DFT results

| Formula | Symmetry | Functional | Result | experimental value |
|---|---|---|---|---|
| trigonal Mo$_{2}$N | P$\bar{3}$1m | r2SCAN | calculated density 9.350 g/cm³; mean NN distance 2.068 Å; lattice parameter a 5.129 Å; unit cell dimension c 4.815 Å; ⟨d⟩ from the Mo site to its 3 NNs 2.090 Å | Mo2N (fcc, Fm-3m): density = 9.46 g/cm³ |
| C4H10F4PbS2 | P21/c | HSE06+D3 | calculated density 2.931 g/cm³; mean NN distance 1.388 Å; lattice parameter a 7.239 Å; length of lattice vector b 11.64 Å; unit cell dimension c 12.25 Å; β angle of the conventional unit cell 117.2 degrees | - |
| FeGaIn | Pmmm | PBEsol | calculated density 7.982 g/cm³; mean NN distance 2.507 Å; lattice parameter a 2.793 Å; length of lattice vector b 4.015 Å; unit cell dimension c 4.460 Å; ⟨d⟩ from the In site to its 10 NNs 2.811 Å | - |
| trigonal Hf$_{4}$MoSe$_{5}$Te$_{5}$ | P3m1 | r²SCAN+rVV10 | calculated density 7.596 g/cm³; mean NN distance 2.725 Å; lattice parameter a 3.779 Å; unit cell dimension c 32.57 Å; ⟨d⟩ from the Mo site to its 6 NNs 2.692 Å | - |